Simulation summary

* HfZrO4 [Pc], C on O's site next to W on Hf's site, polar orthorhombic phase, Hf and Zr in alternate (001) planes, charge -2, on the O site with 2 Hf at 2.13 to 2.25 Å and 2 Zr at 2.13 to 2.26 Å, atom: C with 1 W at 1.87 Å, 2 Zr at 2.19 to 2.26 Å and 1 Hf at 2.25 Å, part of the defect: HSE06 ΔSCF on r2SCAN geometries (remark: such values missed their lab check) C 1s core-level shift with respect to C_O in the -2 charge state 1.05 eV
* HF-modified β-Ga₂O₃(010) (2.9 HF nm⁻² adsorbed, hydroxylated starting surface with terminal/bridging OH = 5.8/5.8 nm⁻²), surface unit cell of 1.37 nm²: r2SCAN+rVV10 (remark: from a provisional projection; the starting surface has a lower form) mean ICOHP for F-Ga pairs where the added F binds to 1 Ga -5.54 eV, ICOBI_avg (F–Ga) for added F with 1 F–Ga bonds 0.47
* Ge [Fd3̄m], substitutional Mn on the Ge site at the 90° Shockley partial dislocation, Burgers vector 1/6⟨112⟩, line along ⟨110⟩, glide plane (111), core structure: glide set, with the single-period reconstruction, one defect per 16.1 Å of line: HSE06 on r2SCAN geometries (remark: the same calculation in r2SCAN missed its lab check in Si; the clean core has a lower form, which was corrected for; an electronic state is unsure) binding energy to the dislocation (positive = attractive) for a mid-gap Fermi level, charge state -1 at the core and -2 in the bulk 1.17 eV, defect–dislocation binding energy for q = 0, positive for attraction 1.22 eV, defect–dislocation binding energy for q = -1, positive for attraction 1.22 eV
* ScAl [Pm-3m], Ni migration by the vacancy mechanism, on Al's site, paired with a vacancy of Al: r2SCAN (remark: this method missed its lab check; the whole cell distorts, so it may depend on the cell's size) Ea for diffusion at constant cv 2.29 eV